HSE06 predicts that a Si atom (bonded to 3 Si at 2.37 to 2.48 Å; 2.1 Å from the defect's centre; 8.6 Å into the Si from the interface) at a Si vacancy (charge +1; spin moment 1 μB; 7.6 Å into the Si from the interface) in a stack of 1.5% biaxially tensile-strained SiO2/Si(001) stack (remark: one small model of the interface) has an intrinsic-atomic-orbital (IAO) charge of Si (ground state) of 0.00 e.